DFT results

With harmonic transition-state theory on optB88-vdW//rev-vdW-DF2, we obtain for Al(CH3)I2(ads) → Al(CH3)I(ads) + I(ads) on the Mo(110) surface (remark: the same calculation in rev-vdW-DF2 missed its lab check on barriers; a bond is so stretched that an adsorbate may be little more than its pieces; a pose with a barely broken bond is lower; the path may not begin at the reactant's pose) a log10 k_f(200 °C) in s⁻¹ of -19.8, a log10 k_f(300 °C) in s⁻¹ of -14.1 and a log10 k_f(400 °C) in s⁻¹ of -10.1.

Calculations on the dissociation of adsorbed CpH into adsorbed Cp and H on Ru(10-15) with harmonic transition-state theory on optB88-vdW//rev-vdW-DF2 (remark: the same calculation in rev-vdW-DF2 missed its lab check on barriers) yield a log10 k_f(200 °C) in s⁻¹ of 7.9, a log10 k_f(300 °C) in s⁻¹ of 8.8, a log10 k_f(400 °C) in s⁻¹ of 9.4, a log10 of the reverse rate constant in s⁻¹ at 300 °C, per site at unit coverages of 3.9 and a log10 of the reactive sticking probability at 300 °C of 0.0.